gaseous RhO, name: rhodium monoxide
functional: r2SCAN-D4//ωB97X-D3(BJ)
remark: the doublet is spin-contaminated, so the true gap may differ much
E_elec(S = 1/2) − E_elec(S = 3/2): 0.23 eV

SiO2/GaN(1-100), Si atom (bonded to 4 O at 1.58 to 1.61 Å; 5.4 Å into the amorphous SiO2 from the interface) in a stack
functional: HSE06 ΔSCF
remark: atoms' shifts narrowly missed their lab check; one small model of the interface; the frozen core made Si's shifts 12% too large in test molecules
Si 2p BE shift (reference: mean peak position inside the amorphous SiO2 film): -0.20 eV

amorphous Ga2O3, O atom (neighbours Ga at 1.90 Å (which has 4 O), Ga at 1.91 Å (4 O), Ga at 2.00 Å (5 O); 2.62 Å from the defect) at an O vacancy (charge +1; the missing O was bonded to 3 Ga; nearest metals Ga at 1.8 Å, Ga at 1.8 Å, Ga at 1.9 Å, Ga at 3.4 Å and Ga at 3.5 Å)
functional: r²SCAN
remark: a learned potential made the glass; this form is never the stable one in HSE06
s contribution to the local spin moment in the PAW sphere: 0.008 electrons
p-orbital spin population in the atom's PAW sphere: 0.065 electrons

GaSb-I, P_Ga defect, charge state 0, defect concentration 1×10²⁰ cm⁻³, T = 300 K, within the RTA
functional: HSE06 (partly with r2SCAN force constants) + T-matrix and Boltzmann transport
remark: the same calculation in r2SCAN missed its lab check; rough, as its electronic state depends on the k-points; the force constants are rough
upper cutoff frequency for 50% of the cumulative phonon thermal conductivity: 1.8 THz
MFP below which phonons contribute 50% of the lattice thermal conductivity: 82 nm

alpha-Al2O3 (space group R-3c), Al_i defect, most favourable atomic arrangement for each defect charge
functional: HSE
remark: not checked against measurements
(+3/+1) charge transition level above the VBM at -1.5% hydrostatic volume change: 6.656 eV
(+3/+1) charge transition level above the VBM at +1.5% hydrostatic volume change: 6.453 eV
ε(+3/+1) − E_VBM at -2% biaxial (001) strain: 6.824 eV
ε(+3/+1) − E_VBM at +2% biaxial (001) strain: 6.057 eV
(+3/+1) charge transition level above the VBM at -1% strain under uniaxial stress along [100]: 6.597 eV
(+3/+1) charge transition level above the VBM at +1% strain under uniaxial stress along [100]: 6.461 eV

clean Cu(111), inhibitor layer of benzoic acid (bound by PhCOOH → C7H5O2* + ½ H2), supercell area of 1.48 nm²
functional: RPBE//r2SCAN+rVV10
remark: r2SCAN+rVV10 missed its lab check on layers' densities and losses
differential reaction energy per molecule between coverages of 4 and 4.7 nm⁻²: 1.41 eV
differential reaction energy per molecule between coverages of 4.7 and 5.4 nm⁻²: 3.64 eV
differential reaction energy per molecule between coverages of 5.4 and 6.1 nm⁻²: 6.87 eV

underdense amorphous InGaZnO4 of density 5.53 g/cm³, Zn atom (bonded to 4 O; 3.50 Å from the defect) at an O vacancy (charge +2; the missing O was bonded to 3 Ga and 1 Zn; nearest metals Ga at 2.1 Å, Zn at 2.3 Å, Ga at 2.4 Å, Ga at 2.4 Å and Ga at 3.1 Å)
functional: LAK on r2SCAN geometries
remark: such values missed their lab check; a learned potential made the glass
C_Q(⁶⁷Zn): 20.6 MHz

fluorinated silica glass (SiOF) at 7 at.% F (simulated as Si36F8O68), one Ne atom, bottleneck geometry for a single cell: centre to nearest atom of the empty glass 2.38 Å, ring composition 8 Si and 8 O, shortest guest–glass separation Ne···O 2.58 Å
functional: rev-vdW-DF2 on r2SCAN+rVV10 geometries
remark: not checked against measurements; the glass is a bond-switching model
Ea for permeation (highest transition state on the easiest route through the glass vs. the free gas): 0.15 eV
diffusion barrier (highest point on the lowest-barrier path through the glass, relative to the lowest-energy site): 0.24 eV

uncovered TiN(100) compared with amorphous SiO2 having an OH density of 4.1 nm⁻², initial uptake of (benzene)(1,3-cyclohexadiene)ruthenium after the inhibitor (dimethylamino)trimethylsilane (100 Pa; a layer with a one-molecule gap in each cell wherever it stays), at 10 Pa precursor
functional: transition-state theory on r2SCAN+rVV10 (no better than guessing on published processes)
remark: this method missed its lab check on sticking probabilities; first steps on ideal surfaces, not a film's selectivity; one patch of a glass that a learned potential made; the limits are for a further step that takes 1 s or no time; the slab has a lower form; this approach missed its lab check on selectivity; uptake on SiO2 is rough; uptake on TiN(100) may be too high
lower end of the estimated range of log10 of the TiN(100) versus SiO2 uptake-rate ratio at 150 °C: 14.1
lower end of the estimated range of log10 of the TiN(100) versus SiO2 uptake-rate ratio at 250 °C: 12.4
upper bound of the log10 uptake-rate ratio of TiN(100) to SiO2 at 150 °C: 19.7
upper bound of the log10 uptake-rate ratio of TiN(100) to SiO2 at 250 °C: 19.6

Σ37 (610)[001] symmetric tilt grain boundary in CsCl-type RuAl
functional: LDA + Landauer transport
remark: the same calculation in r2SCAN missed its lab check on pure metals' clean boundaries; its magnetic state is unsure
spin-up channel area-specific resistance: 1.16 fΩ m²
AR_↓: 1.16 fΩ m²

clean AlN(11-20), reaction Si (adatom) + Al (top layer) → Si (top layer) + Al (adatom) (an adatom's exchange into the top layer), 1.07 nm² cell
functional: transition-state theory on r2SCAN+rVV10
remark: not checked against measurements; its electronic state is in doubt
log10 k (k in s⁻¹) at 1100 °C: 7.5
log10 k (k in s⁻¹) at 1350 °C: 8.4
log10 k (k in s⁻¹) at 1600 °C: 9.1

ZnO (wurtzite), Be content 16.7% of cation sites, stress-free, single Zn40Be8O48 special quasirandom structure, lowest-barrier path found without constraints for polarization reversal in 48 formula units
functional: r²SCAN
remark: not checked against measurements
ferroelectric switching barrier: 52.1 meV per formula unit

pair of neutral Sc and Zr atoms in vacuum, lowest-energy spin-unrestricted solution found
functional: scalar-relativistic Hartree-Fock
remark: unlike r2SCAN's
net unpaired electron count at an internuclear distance of 0.25 Å: 3
net unpaired electron count at an internuclear distance of 0.5 Å: 3
net unpaired electron count at an internuclear distance of 1.2 Å: 5
net unpaired electron count at an internuclear distance of 1.3 Å: 5
net unpaired electron count at an internuclear distance of 1.4 Å: 5
net unpaired electron count at an internuclear distance of 1.5 Å: 5

[In(C3H3O4)(H2O)5]2+ in water, octahedral, singlet, ligand bound by 1 carboxyl O, protonated at carboxyl O; ligand, in any protonation state: malonate
functional: B3LYP-D4/C-PCM with no outer waters
In–O(carboxyl) distance: 2.136 Å
min. In–water bond length: 2.203 Å
longest In–OH2 bond length: 2.216 Å

CuAl2 (space group I4/mcm), stoichiometric compound
functional: PBEsol + transition-state theory with r2SCAN vibrations
remark: the same calculation in r2SCAN missed its lab check on diffusion in compounds; a lower path may exist
diffusion activation energy Q of Al in the c direction at 300 °C (net atomic transport, not tracer): 1.91 eV
log10 D_Al (cm²/s) at 100 °C, ∥ c, net transport, not tracer: -27.3
log10 D_Al (cm²/s) at 300 °C, ∥ c, net transport, not tracer: -18.3
log10 D_Al (cm²/s) at 400 °C, ∥ c, net transport, not tracer: -15.8

dried a-SiO2 with strained, exposed Si atoms and 1.4 free OH groups per nm², Hf atom (bonded to 4 Cl, and to O of the surface) of intact adsorbed HfCl4, θ = 0.69 nm⁻²
functional: HSE06 ΔSCF on r2SCAN+rVV10 geometries
remark: not checked against measurements; one small patch, and a learned potential made the glass; the surface is metastable, as it has a lower form; at best metastable, as a reacted form is lower; less sure for a transition metal in a compound
Hf 4f7/2 chemical shift referenced to the hafnium atom bonded to 4 Cl in the free HfCl4 molecule: -0.80 eV

(0001)-oriented LaF3 surface, reaction La* + 3 F* + 2 HBr(g) → La vacancy + LaFBr2(g) + 2 HF(g) at a top La atom (originally bonded to 9 F), cell area 1.33 nm²
functional: ωB97M-V//r2SCAN+rVV10
remark: r2SCAN+rVV10 missed its lab check on which materials etch
overall reaction energy, normalised to the number of atoms removed: 6.41 eV

[Cu(C6H5N3)(H2O)5]2+ in water, octahedral, doublet, ligand bound by 1 ring N, protonated at ring N; ligand, in any protonation state: benzotriazole
functional: ωB97M-V/SMD//B3LYP-D4 with no outer waters
remark: a structure keeps a stray imaginary mode
ligand ring N–Cu Wiberg bond order: 0.26
smallest WBI between Cu and a coordinated water molecule: 0.07
largest Cu–water Wiberg bond order: 0.18

4H-SiC (space group P6_3mc), Mn_Si defect, quasicubic silicon position in the 4H lattice, net charge -2, 5 unpaired e⁻, defect conc. 1 x 10^20 cm^-3, free-carrier scattering not included
functional: HSE06 (partly with r2SCAN force constants) + T-matrix and Boltzmann transport
remark: the same calculation in r2SCAN missed its lab check on dopants that give free carriers; the defect's scattering is probably a little low; leaves out scattering by the defect's spin or reorientation
⟨τph-def⁻¹⟩ at 2 THz: 0.21 ns⁻¹
⟨τph-def⁻¹⟩ at 3 THz: 1.5 ns⁻¹
⟨τph-def⁻¹⟩ at 4 THz: 10 ns⁻¹
⟨τph-def⁻¹⟩ at 6 THz: 310 ns⁻¹
⟨τph-def⁻¹⟩ at 8 THz: 87 ns⁻¹
⟨τph-def⁻¹⟩ at 12 THz: 97 ns⁻¹

diamond cubic Si, Sn_Si–C_i complex, charge -1, spin 1/2, about Cs symmetry, nucleus: Si with 1 C at 1.79 Å and 3 Si at 2.32 to 2.41 Å, 3.1 Å from the atom with the most spin
functional: DD-PBE0 on HSE06 geometries
remark: probably depends on the cell's size
net spin within the atom's Voronoi cell: 0.011 electrons

SiOₓ (amorphous, x = 1.5, cell formula Si44O66), reaction Si-O + H2O → Si-OH + H-O of one molecule with one Si-O bond, initial state with the molecule next to one representative site: d(Si–O) = 1.63 Å, ∠Si–O–Si = 156°, attacked Si neighbors 4 O, leaving O neighbors 2 Si
functional: r2SCAN+rVV10
remark: the glass is a bond-switching model
q_Bader(attacked Si): 3.27 e
net Bader charge on the departing O: -1.64 e
partial charge (Bader) on the molecule's O: -1.25 e
AIM charge on the hydrogen atom being transferred: 0.61 e

NaTaO3 with the defect pyrochlore structure, zero applied stress
functional: LDA
remark: not checked against measurements; the defect-pyrochlore cell's phonons weren't tested
relative energy (perovskite = 0): 621.1 meV per formula unit

monoclinic HfO2 (space group P2_1/c), As_O defect, O site with 3 Hf ligands, mean bond length 2.08 Å, net spin moment 1 μB when the charge is +2 and 0 μB when it is +1, metastable geometry at charge +1
functional: DD-r2SCAN
remark: it has rearranged away from the named sites; one charge is never the lowest (negative U); such values missed their lab check
emission FWHM at 0 K for electron capture in charge state +2: 0.51 eV

clean Ru(0001), HfCl4 adsorbed on a full inhibitor layer of thiophene (bound by thiophene → C4H4S*; 2.5 per nm²), less one molecule per cell,, supercell area of 1.57 nm²
functional: optB88-vdW//r2SCAN+rVV10
remark: not checked against measurements
adsorption energy for molecular (undissociated) adsorption, negative if favourable: -1.41 eV

bare r-TiO2(110) (r = rutile), reaction Ti* + ZrCl4(g) → [1 Zr in Ti's place]* + TiCl4(g) at a top Ti atom (originally bonded to 5 O), cell area 1.15 nm²
functional: ωB97M-V//r2SCAN+rVV10
remark: not checked against measurements; sensitive to the slab's thickness
conversion energy ΔE_conv: 0.08 eV

solid In(C15H27P2) (C15H27P2 has SMILES CC(C)(C)c1pc(C(C)(C)C)c(C(C)(C)C)[p-]1), molecular crystal, space group P-1, 2 formula units per primitive cell, an ordered model of a disordered crystal
functional: rev-vdW-DF2
mean bond length ⟨d(In–P)⟩: 2.955 Å
shortest non-bonded C...H distance between molecules: 2.71 Å
shortest H···H contact between neighboring molecules: 2.19 Å
shortest non-bonded P...H distance between molecules: 3.09 Å
shortest non-bonded In...P distance between molecules: 3.85 Å

clean TiN(100), ordered monolayer of the phosphonic acid C6H7O3P (R-PO(OH)2 → RPO3* + H2, R = phenyl)
functional: BEEF-vdW on rev-vdW-DF2 geometries
remark: this kind of calculation missed its lab check
optimal packing density among 3.2, 3.74 and 4.48 (lowest energy per molecule): 3.20 molecules/nm²

hydroxylated wurtzite ZnO(0001) (5.6 bridging OH/nm²), aniline adsorbed, supercell area of 1.08 nm²
functional: r2SCAN+rVV10
remark: not checked against measurements; includes a rearrangement of the surface; the polar slab has an unscreened field
adsorption energy for molecular (undissociated) adsorption, negative if favourable: -1.69 eV

wurtzite GaN (space group P6_3mc), V_Ga-mediated Y_Ga diffusion, path: the lowest for long-range travel within one plane, charge -3
functional: HSE
remark: not checked against measurements
migration energy: 2.52 eV

amorphous In-Ga-Zn-O (In:Ga:Zn = 4:2:3), O atom (bonded to 3 In and 1 Zn; 3.71 Å from the defect) at interstitial H (charge -1; as H on metal; nearest metals In at 1.8 Å, In at 2.1 Å, Zn at 2.5 Å, Ga at 2.5 Å and Zn at 3.2 Å)
functional: r²SCAN
remark: not checked against measurements; a learned potential made the glass; usually not the lowest form at this charge; without the cell's charged background, about 0.2 eV higher per unit of positive charge; with the core hole its sign may differ
initial-state oxygen 1s core-electron binding energy minus its mean value in the film without defects: -0.26 eV
initial-state chemical shift of the O 1s XPS binding energy from the same atom's defect-free value: -0.05 eV

thermal ALD of IrAl on Al/Ir-terminated IrAl(110) from IrCp(CO)2, then AlH(CH3)2, doses: 10 Pa for 2 s then 100 Pa for 10 s, with 5 s purges
functional: a mean-field microkinetic model on rev-vdW-DF2 (worse than guessing on published processes)
remark: this model missed its lab check; the model has no sink for the precursor's carbon, so any that stays limits growth; the cycles deposit an excess of the co-reactant's metal, with solid C favoured; the co-reactant alone keeps depositing its own metal
net Al deposition per ALD cycle at 300 °C: 1.8 atoms/nm²
net Ir deposition per ALD cycle at 300 °C: 0.00 atoms/nm²
net Al deposition per ALD cycle at 400 °C: 150 atoms/nm²
net Ir deposition per ALD cycle at 400 °C: 0.00 atoms/nm²

intermediate in the gas-phase formation of NbBr4I and AlBrI2 from NbBr5 and AlI3 via ligand exchange, singlet state, old and new bonds both present
functional: ωB97X-D3(BJ)
Nb–Br distance (bond broken in the reaction): 2.74 Å
niobium-bromine bond order from Mayer analysis for the bond that the reaction breaks: 0.61
Al–I distance (bond broken in the reaction): 2.57 Å
aluminum-iodine bond order from Mayer analysis for the bond that the reaction breaks: 0.73
niobium–iodine distance for the bond that the reaction forms: 2.89 Å
Nb–I Mayer BO (bond made in the reaction): 0.74